Simulation summary

| Compound | Symmetry | Case | Theory | Remark | CBM depth below vacuum [eV] | measured |
|---|---|---|---|---|---|---|
| AlGaInP3 | #156 | (11-20) surface plane, 4.0 Å film | HSE03 | - | 3.51 | - |
| ZnCdBeSe3 | #156 | (11-20) surface plane, 7.9 Å film | r2SCAN meta-GGA | - | 3.63 | - |
| ordered Mg0.5Cd0.25Zn0.25O | #160 | (11-20) surface plane, 6.2 Å film | DFT (PBE) | - | 4.05 | - |
| ordered InSe0.5S0.5 | - | neutral sulfur on the selenium site in a sheet, 36-atom cell | DFT (PBEsol) | doubtful | 4.56 | - |
| ordered Sb2Se1.5S1.5 | #31 | free-standing 2D crystal, 2 layers | HSE06@PBE | - | 4.08 | - |
| zinc-blende GaSb | F-43m | (110) surface, 4.3 Å film | DFT-LDA | - | 4.01 | electron affinity 4.06 eV (single crystal, (110) face, photoelectric threshold minus gap) |
| CaAl2Si2-type Cd2BaAs2 | #164 | (10-11) surface plane, 6.9 Å film | DFT (PBEsol) | - | 3.63 | - |
| MgCdS2 | R-3m | (11-20) surface, 15.2 Å film | r2SCAN meta-GGA | - | 3.99 | - |
| CdO (cadmium(II) oxide) | - | thin (110)-oriented layer, about 9 Å thick, with Mg for the outermost Cd | r2SCAN meta-GGA | - | 4.28 | - |
| ordered AlP0.5As0.5 | #160 | (11-20) surface plane, 7.9 Å film | r2SCAN meta-GGA | - | 4.24 | - |
| Hf3ZrS8 | P-3m1 | sheet, 1 layer | PBE+D3(BJ) | - | 5.20 | - |
| BN (boron nitride) | #187 | free-standing 2D crystal, 3 layers | PBE0@PBE | - | 0.52 | BN (cubic, F-43m): electron affinity -0.3 eV |